compound, symmetry, case, theory, remark, result, expt.
L10 AuCu, "P4/mmm, No. 123", -, PBE, -, DOS within ~0.2 eV of EF 0.313 states/eV per atom; average vF 10.98 10⁵ m/s, -
AuIn₂, "Fm3̄m, No. 225", -, PBEsol, -, "DOS within ~0.2 eV of EF 0.349 states/eV per atom; average vF 11.30 10⁵ m/s; free-carrier plasma energy averaged over all directions 7.407 eV; bulk resistivity × MFP, directional mean 11.09 10⁻¹⁶ Ω m²", -
Ti2NbCN2, I4mm, on the lattice of Ti2VCN2, r²SCAN, -, "DOS within ~0.2 eV of EF 0.285 states/eV per atom; free-carrier plasma energy averaged over all directions 7.309 eV; bare in-plane plasma frequency ωp,ab 8.392 eV; ħω_p,c 4.406 eV; bulk resistivity × MFP, directional mean 7.606 10⁻¹⁶ Ω m²; ρλ perpendicular to the c-axis 5.964 10⁻¹⁶ Ω m²", -
RhIrAl₂, "P4/mmm, No. 123", on the lattice of RhNiAl2, PBEsol, -, "DOS within ~0.2 eV of EF 0.236 states/eV per atom; average vF 4.736 10⁵ m/s; free-carrier plasma energy averaged over all directions 4.634 eV; bare in-plane plasma frequency ωp,ab 4.710 eV; ħω_p,c 4.480 eV; bulk resistivity × MFP, directional mean 18.60 10⁻¹⁶ Ω m²", -
beta-Sn, I41/amd, -1.6% biaxial strain in the (001) plane, r²SCAN, -, "DOS within ~0.2 eV of EF 0.414 states/eV per atom; average vF 13.64 10⁵ m/s; free-carrier plasma energy averaged over all directions 9.140 eV; bare in-plane plasma frequency ωp,ab 9.345 eV; ħω_p,c 8.718 eV; bulk resistivity × MFP, directional mean 8.700 10⁻¹⁶ Ω m²", -
NiAgCu2, P4/mmm, -, PBEsol, -, DOS within ~0.2 eV of EF 0.516 states/eV per atom; average vF 4.753 10⁵ m/s; polycrystalline shear modulus in the Voigt-Reuss-Hill approximation 54.40 GPa; Hill Young's modulus EH 147.1 GPa; stiffness matrix element C11 208.6 GPa; stiffness matrix element C12 136.8 GPa, -
Ti2AlN, P63/mmc, -, LDA, -, DOS within ~0.2 eV of EF 0.465 states/eV per atom, -
TaMo3, Cmmm, -, LDA, -, DOS within ~0.2 eV of EF 0.464 states/eV per atom; average vF 7.344 10⁵ m/s, -
Ta3TiC4, Cmmm, -, r²SCAN, -, DOS within ~0.2 eV of EF 0.290 states/eV per atom, -
dibarium nitride, "R3̄m, No. 166", -, PBEsol+D3(BJ), -, DOS within ~0.2 eV of EF 0.641 states/eV per atom; average vF 2.776 10⁵ m/s, -
Hf3MoAl2N2, P3m1, -, LDA, -, DOS within ~0.2 eV of EF 0.334 states/eV per atom, -
fluorite-type purple plague, -, at 2.5 GPa, r²SCAN, -, "DOS within ~0.2 eV of EF 0.290 states/eV per atom; average vF 11.24 10⁵ m/s; free-carrier plasma energy averaged over all directions 7.744 eV; bulk resistivity × MFP, directional mean 10.10 10⁻¹⁶ Ω m²", -
LiPd₂Sn, "Fm3̄m, No. 225", -, WC, -, DOS within ~0.2 eV of EF 0.397 states/eV per atom; average vF 8.656 10⁵ m/s, -
TiHfCN, "P3m1, No. 156", -, PBE, -, DOS within ~0.2 eV of EF 0.382 states/eV per atom; average vF 4.131 10⁵ m/s, -
α′-Ag₃In, "Pm3̄m, No. 221", -, LDA, doubtful, DOS within ~0.2 eV of EF 0.285 states/eV per atom, -
LaCuSi, "P6₃/mmc, No. 194", -, PBEsol, doubtful, DOS within ~0.2 eV of EF 0.475 states/eV per atom, -
kotulskite (palladium monotelluride), "P6₃/mmc, No. 194", +1.5% biaxial strain in the (0001) plane, PBEsol, -, "DOS within ~0.2 eV of EF 0.521 states/eV per atom; average vF 5.829 10⁵ m/s; free-carrier plasma energy averaged over all directions 6.127 eV; bare in-plane plasma frequency ωp,ab 5.650 eV; ħω_p,c 6.984 eV; bulk resistivity × MFP, directional mean 9.396 10⁻¹⁶ Ω m²", -
Li₃Ga₂, "R3̄m, No. 166", -, PBEsol, -, "DOS within ~0.2 eV of EF 0.183 states/eV per atom; free-carrier plasma energy averaged over all directions 5.680 eV; bare in-plane plasma frequency ωp,ab 5.899 eV; ħω_p,c 5.214 eV; bulk resistivity × MFP, directional mean 15.12 10⁻¹⁶ Ω m²; ρλ perpendicular to the c-axis 14.04 10⁻¹⁶ Ω m²", -
LuRu, "Pm3̄m, No. 221", -, LDA, -, DOS within ~0.2 eV of EF 1.030 states/eV per atom; average vF 4.925 10⁵ m/s, -
HfMoN₂, "P6̄m2, No. 187", -, PBE, -, DOS within ~0.2 eV of EF 0.606 states/eV per atom; average vF 2.813 10⁵ m/s, -
La₂C, "R3̄m, No. 166", -, r²SCAN, -, "DOS within ~0.2 eV of EF 0.660 states/eV per atom; average vF 4.059 10⁵ m/s; free-carrier plasma energy averaged over all directions 3.503 eV; bare in-plane plasma frequency ωp,ab 3.905 eV; ħω_p,c 2.511 eV; bulk resistivity × MFP, directional mean 19.51 10⁻¹⁶ Ω m²", -
SrAl4, I4/mmm, -, PBE, -, DOS within ~0.2 eV of EF 0.252 states/eV per atom, -
Ge₃C, "P4̄m2, No. 115", -, r²SCAN, -, DOS within ~0.2 eV of EF 0.058 states/eV per atom, -
TiMoZrC, "P6₃mc, No. 186", -, LDA, -, DOS within ~0.2 eV of EF 1.135 states/eV per atom, -
C54 titanium disilicide, -, -, r²SCAN, -, "DOS within ~0.2 eV of EF 0.342 states/eV per atom; free-carrier plasma energy averaged over all directions 5.308 eV; bulk resistivity × MFP, directional mean 12.25 10⁻¹⁶ Ω m²", plasma energy = 4.2 eV (optical)
ordered GaAs₀.₇₅Sb₀.₂₅, "P3m1, No. 156", on the lattice of Al4As3Sb, LDA, -, DOS within ~0.2 eV of EF 0.029 states/eV per atom, -
SrZn₂Sb₂, "P3̄m1, No. 164", -, PBEsol, doubtful, DOS within ~0.2 eV of EF 0.043 states/eV per atom, -
HfRuTi₂N₄, "P4mm, No. 99", on the lattice of HfZrTi2N4, PBE, -, DOS within ~0.2 eV of EF 0.592 states/eV per atom, -
L12 zirconium trialuminide, "Pm3̄m, No. 221", -, PBEsol, -, "DOS within ~0.2 eV of EF 0.447 states/eV per atom; average vF 7.168 10⁵ m/s; free-carrier plasma energy averaged over all directions 6.732 eV; bulk resistivity × MFP, directional mean 9.470 10⁻¹⁶ Ω m²", -
WB, P-6m2, -, optB88-vdW, -, DOS within ~0.2 eV of EF 0.891 states/eV per atom; average vF 4.069 10⁵ m/s, -
NbZn₂, "Fd3̄m, No. 227", on the lattice of ZrZn2, PBE, -, DOS within ~0.2 eV of EF 0.462 states/eV per atom, -
D019 MoIr₃, -, -, r²SCAN, -, DOS within ~0.2 eV of EF 0.570 states/eV per atom, -